{"formula": "NaInSe₂", "sg": "I-42d", "case": "same cell size and shape as NaInS₂", "xc": "SCAN0", "calculated energy band gap [eV]": 3.59}
{"formula": "NbSbTe", "sg": "P4/nmm", "case": "same cell size and shape as PuSbTe", "xc": "GGA-PBEsol", "N(E) within ~0.2 eV of EF [states/eV per atom]": 1.072}
{"formula": "thortveitite-type In₂Ge₂O₇", "sg": "C2/m", "experiment": "band gap 4.43 eV", "xc": "HSE", "calculated energy band gap [eV]": 3.86}
{"formula": "Re", "sg": "P6₃/mmc", "experiment": "Re (phase not stated): band gap 0 eV (a metal, no gap)", "xc": "HSE", "calculated energy band gap [eV]": 0.00}